DFT results

Formula  Symmetry  Functional  Lightness (L*)  a* value  b* coordinate in CIELAB colour space  C* value in CIELAB color space
BiMgZr6  No. 38  r²SCAN  80  0.00  1  1